compound, symmetry, theory, C44 [GPa], νH, polycrystalline P-wave velocity [km s⁻¹], polycrystalline transverse sound velocity [km s⁻¹], θD from the mean sound velocity [K]
ordered ZnSe0.5Te0.5, P3m1, PET-MAD-S 1.6 (machine-learned potential), 22.64, 0.286, 4.021, 2.202, 248.0